First-principles data

α-PbCl2-type manganese(II) fluoride; r2SCAN+U; RMS atomic displacement (Mn, a axis, 298 K): 0.090 Å; b-axis RMS displacement of Mn at 298 K: 0.094 Å; rms displacement of Mn along c at 298 K: 0.095 Å; RMS atomic displacement (F, a axis, 298 K): 0.110 Å; b-axis RMS displacement of F at 298 K: 0.108 Å; rms displacement of F along c at 298 K: 0.110 Å
Cs2KVF6 (space group R-3m); r2SCAN+U; rms displacement of Cs along c at 298 K: 0.136 Å; root-mean-square displacement of cesium perpendicular to the c axis at 298 K: 0.134 Å; rms displacement of K along c at 298 K: 0.110 Å; root-mean-square displacement of potassium perpendicular to the c axis at 298 K: 0.110 Å; rms displacement of V along c at 298 K: 0.094 Å; root-mean-square displacement of vanadium perpendicular to the c axis at 298 K: 0.093 Å
Ba₂CrS₃ (space group Pnma, #62); r2SCAN+rVV10; RMS atomic displacement (Ba, a axis, 298 K): 0.107 Å; b-axis RMS displacement of Ba at 298 K: 0.100 Å; rms displacement of Ba along c at 298 K: 0.102 Å; RMS atomic displacement (Cr, a axis, 298 K): 0.102 Å; b-axis RMS displacement of Cr at 298 K: 0.096 Å; rms displacement of Cr along c at 298 K: 0.103 Å
BaGaAsO (space group P6₃mc, #186); r²SCAN; rms displacement of O along c at 298 K: 0.093 Å; root-mean-square displacement of oxygen perpendicular to the c axis at 298 K: 0.107 Å
NaMn(SCN)₃·3H₂O (space group P3̄, #147); r2SCAN+rVV10; rms displacement of S along c at 298 K: 0.166 Å; root-mean-square displacement of sulfur perpendicular to the c axis at 298 K: 0.156 Å
Y₃CuSiS₇ (space group P6₃, #173); r²SCAN; rms displacement of Y along c at 298 K: 0.092 Å; root-mean-square displacement of yttrium perpendicular to the c axis at 298 K: 0.084 Å; rms displacement of Cu along c at 298 K: 0.131 Å; root-mean-square displacement of copper perpendicular to the c axis at 298 K: 0.088 Å; rms displacement of Si along c at 298 K: 0.072 Å; root-mean-square displacement of silicon perpendicular to the c axis at 298 K: 0.082 Å
TbCuS₂ (space group P2₁/c, #14); r²SCAN; RMS atomic displacement (Tb, a axis, 298 K): 0.084 Å; b-axis RMS displacement of Tb at 298 K: 0.077 Å; rms displacement of Tb along c at 298 K: 0.083 Å; RMS atomic displacement (Cu, a axis, 298 K): 0.107 Å; b-axis RMS displacement of Cu at 298 K: 0.113 Å; rms displacement of Cu along c at 298 K: 0.125 Å
MnTaWO₆ (space group P4₂nm, #102); r2SCAN+U; rms displacement of Mn along c at 298 K: 0.072 Å; root-mean-square displacement of manganese perpendicular to the c axis at 298 K: 0.081 Å; rms displacement of Ta along c at 298 K: 0.064 Å; root-mean-square displacement of tantalum perpendicular to the c axis at 298 K: 0.063 Å; rms displacement of W along c at 298 K: 0.055 Å; root-mean-square displacement of tungsten perpendicular to the c axis at 298 K: 0.059 Å
Lu2GeO5 (space group P21/c); r²SCAN; RMS atomic displacement (O, a axis, 298 K): 0.085 Å; b-axis RMS displacement of O at 298 K: 0.075 Å; rms displacement of O along c at 298 K: 0.087 Å
graphite (C) (space group P63/mmc); r2SCAN+rVV10; rms displacement of C along c at 298 K: 0.158 Å; root-mean-square displacement of carbon perpendicular to the c axis at 298 K: 0.048 Å
Sr₂RhIrO₈ (space group P1̄, #2); r²SCAN; RMS atomic displacement (Sr, a axis, 298 K): 0.101 Å; b-axis RMS displacement of Sr at 298 K: 0.089 Å; rms displacement of Sr along c at 298 K: 0.084 Å; RMS atomic displacement (Rh, a axis, 298 K): 0.082 Å; b-axis RMS displacement of Rh at 298 K: 0.059 Å; rms displacement of Rh along c at 298 K: 0.076 Å
TmCoIn5 (space group P4/mmm); r²SCAN; rms displacement of Tm along c at 298 K: 0.084 Å; root-mean-square displacement of thulium perpendicular to the c axis at 298 K: 0.080 Å; rms displacement of Co along c at 298 K: 0.097 Å; root-mean-square displacement of cobalt perpendicular to the c axis at 298 K: 0.081 Å; rms displacement of In along c at 298 K: 0.090 Å; root-mean-square displacement of indium perpendicular to the c axis at 298 K: 0.094 Å
KNaEuTaO5 (space group P4/nmm); r²SCAN; rms displacement of K along c at 298 K: 0.212 Å; root-mean-square displacement of potassium perpendicular to the c axis at 298 K: 0.123 Å; rms displacement of Na along c at 298 K: 0.094 Å; root-mean-square displacement of sodium perpendicular to the c axis at 298 K: 0.092 Å; rms displacement of Eu along c at 298 K: 0.084 Å; root-mean-square displacement of europium perpendicular to the c axis at 298 K: 0.068 Å
CaYAgTe₂Se (space group Cmcm, #63); r2SCAN+rVV10; RMS atomic displacement (Y, a axis, 298 K): 0.090 Å; b-axis RMS displacement of Y at 298 K: 0.103 Å; rms displacement of Y along c at 298 K: 0.100 Å; RMS atomic displacement (Te, a axis, 298 K): 0.100 Å; b-axis RMS displacement of Te at 298 K: 0.095 Å; rms displacement of Te along c at 298 K: 0.108 Å
rhombohedral chromium tribromide; r2SCAN+U+rVV10; rms displacement of Cr along c at 298 K: 0.122 Å; root-mean-square displacement of chromium perpendicular to the c axis at 298 K: 0.098 Å; rms displacement of Br along c at 298 K: 0.133 Å; root-mean-square displacement of bromine perpendicular to the c axis at 298 K: 0.118 Å
CaV₂(PO₄)₃ (space group C2, #5); r2SCAN+U; RMS atomic displacement (P, a axis, 298 K): 0.064 Å; b-axis RMS displacement of P at 298 K: 0.064 Å; rms displacement of P along c at 298 K: 0.067 Å; RMS atomic displacement (O, a axis, 298 K): 0.103 Å; b-axis RMS displacement of O at 298 K: 0.104 Å; rms displacement of O along c at 298 K: 0.101 Å